First-principles data

At the transition-state theory on rev-vdW-DF2//r2SCAN+rVV10 level, the reaction O-V(C5H5)* + H2O → O-V(OH)* + CpH (co-reactant's ligand exchange; following O-H* + VCp2 → O-V(C5H5)* + CpH; the grafted V is bonded to one O and one OH of the surface) on α-cristobalite SiO2(101) with 4.9 single silanols per nm² (1.63 nm² cell) (remark: r2SCAN+rVV10 missed its lab check on barriers; a lower path may exist; the products lie above the transition state) shows a log10 of the rate of crossing the barrier in s⁻¹ (from the gas at 1 Torr, per free site, 100 °C) of -0.9, a log10 of the rate of crossing the barrier in s⁻¹ (from the gas at 1 Torr, per free site, 200 °C) of -0.4, a log10 of the rate of crossing the barrier in s⁻¹ (from the gas at 1 Torr, per free site, 300 °C) of -0.1, a log10 of the rate of crossing the barrier in s⁻¹ (from the gas at 1 Torr, per free site, 400 °C) of 0.1, a log10 of the rate constant of crossing the barrier in s⁻¹ (from the adsorbed state, 100 °C) of 0.5 and a log10 of the rate constant of crossing the barrier in s⁻¹ (from the adsorbed state, 200 °C) of 2.9.

According to transition-state theory on rev-vdW-DF2//r2SCAN+rVV10, the reaction Ge-H* + InMe3 → Ge-InMe2* + CH4 (ligand exchange on a hydrogen-ended surface) on H-ended Ge(111), one H bonded to each top-layer Ge atom (surface cell area 1.25 nm²) (remark: not checked against measurements) has a log10 of the rate of crossing the barrier in s⁻¹ (from the gas at 1 Torr, per free site, 100 °C) of -6.8, a log10 of the rate of crossing the barrier in s⁻¹ (from the gas at 1 Torr, per free site, 200 °C) of -5.3, a log10 of the rate of crossing the barrier in s⁻¹ (from the gas at 1 Torr, per free site, 300 °C) of -4.4, a log10 of the rate of crossing the barrier in s⁻¹ (from the gas at 1 Torr, per free site, 400 °C) of -3.7, a log10 of the rate constant of crossing the barrier in s⁻¹ (from the adsorbed state, 100 °C) of 0.7 and a log10 of the rate constant of crossing the barrier in s⁻¹ (from the adsorbed state, 200 °C) of 3.1.